Calculated properties

Calculations on the etch step (*GeH)(*Si)2Si(OH) + HF(g) → (*Si)2SiF(OH) + *GeH2 (HF breaking the Si-Ge dimer bond) on Si$_{0.5}$Ge$_{0.5}$(100) in which every dimer has its Si capped by OH and its Ge by H, on alternate sides of the row (initial-state d(Si–O) = 1.66 Å, d(Si–Si) = 2.35, 2.37 Å, d(Si–Ge) = 2.47 Å, 1.22 nm² surface cell) with rev-vdW-DF2//r²SCAN+rVV10 (remark: r2SCAN+rVV10 missed its lab check on barriers; one random arrangement of the alloy) yield an E$_a$ from the adsorbed state of 1.49 eV, an apparent activation barrier relative to the separated reactants of 0.85 eV and an activation energy of the reverse reaction of 2.24 eV.